Simulation summary

| Crystal | Symmetry | Case | Functional | Remark | Result |
|---|---|---|---|---|---|
| Si (silicon) | - | interstitial F atom paired with substitutional S, C1-symmetric defect with net charge +1 | r²SCAN | - | d(F–Si) at the defect (64-atom host supercell, 1 k-point) 1.619 Å; mean S–Si distance over 3 neighbors of the defect S atom in a 64-site cell with one k-point 2.297 Å; net spin magnetic moment 0 μB |
| clean NiSi(010) surface (indexed in Pnma with b as the shortest axis) | - | F atom (bonded to Si of the surface) of reacted SiF4 (split into F3Si (on Si) and F (on Si)), surface coverage 0.89 nm⁻² | r²SCAN+rVV10 | the thin slab distorts; the surface is metastable, as it has a lower form; other products may be lower | distance from adsorbate F to the bonded surface Si atom 1.61 Å; Δz above the uppermost heavy atom of the adsorbate-free surface 1.6 Å |
| 4H-SiC | P63mc | F on C's site next to a vacancy of Si, 4H polytype, charge -3, C1 symmetry | r²SCAN | - | F-Si bond distance at the defect site 1.620 Å; net spin magnetic moment 0 μB |
| clean NiAl(110) | - | F atom (bonded to Si, and to Al of the surface; one of 2 alike) of intact adsorbed SiF4, surface coverage 1.08 nm⁻² | r²SCAN+rVV10 | partly dissociated, with a bond stretched by over 18% | d_F-Si 1.93 Å; distance from adsorbate F to the bonded surface Al atom 1.82 Å; Δz above the uppermost heavy atom of the adsorbate-free surface 2.0 Å |
| Si2N2O | Cmc21 | F on O's site, charge -1, C1 symmetry | PBEsol at r²SCAN's lattice | - | F-Si bond distance at the defect site 1.786 Å |
| α-quartz silica | No. 154 | F-for-O substitution, C1-symmetric defect with net charge -1 | RPBE at r²SCAN's lattice | - | F-Si bond distance at the defect site 1.726 Å |
| zircon-type hafnium silicate | - | Ti-for-Hf substitution paired with a F-for-O substitution, Cs geometry, charge q = +1 | PBEsol at r²SCAN's lattice | - | F-Si bond distance at the defect site 1.662 Å |
| clean RuAl(110) | - | F atom (in F3Si; bonded to Si; one of 2 alike) of reacted SiF4 (split into F3Si (on Ru) and F (on Al and Ru)), surface coverage 1.00 nm⁻² | r²SCAN+rVV10 | other products may be lower | d_F-Si 1.59 Å; Δz above the uppermost heavy atom of the adsorbate-free surface 3.3 Å |